Computed values

compound & space group & method & result \\
\hline
rhombohedral Sc$_{4}$PdCu$_{2}$Zn & No. 166 & r2SCAN & absolute value of the nuclear quadrupole coupling constant of copper 1.34 MHz; highest ν$_{NQR}$(Cu) 0.668 MHz; EFG tensor eigenvalue V$_{zz}$ for Zn -0.84 ×10²¹ V/m²; (V$_{xx}$ − V$_{yy}$)/V$_{zz}$ at the Zn site 0.00; absolute value of the nuclear quadrupole coupling constant of zinc 2.48 MHz; highest ν$_{NQR}$(Zn) 0.743 MHz \\
triclinic KCu$_{2}$CrCl$_{8}$ & No. 2 & r2SCAN+U+rVV10 & absolute value of the nuclear quadrupole coupling constant of copper 84.0 MHz; highest ν$_{NQR}$(Cu) 42.0 MHz; EFG tensor eigenvalue V$_{zz}$ for Cr -0.39 ×10²¹ V/m²; (V$_{xx}$ − V$_{yy}$)/V$_{zz}$ at the Cr site 0.62; absolute value of the nuclear quadrupole coupling constant of chromium 1.40 MHz; highest ν$_{NQR}$(Cr) 0.744 MHz \\
monoclinic Zr$_{2}$Co$_{2}$Si & No. 15 & r2SCAN & absolute value of the nuclear quadrupole coupling constant of cobalt 26.4 MHz; highest ν$_{NQR}$(Co) 5.59 MHz; EFG tensor eigenvalue V$_{zz}$ for Si -2.39 ×10²¹ V/m²; (V$_{xx}$ − V$_{yy}$)/V$_{zz}$ at the Si site 0.14 \\
tetragonal YbRu$_{2}$Ge$_{2}$ & No. 139 & r2SCAN & absolute value of the nuclear quadrupole coupling constant of germanium 34.4 MHz; highest ν$_{NQR}$(Ge) 5.73 MHz \\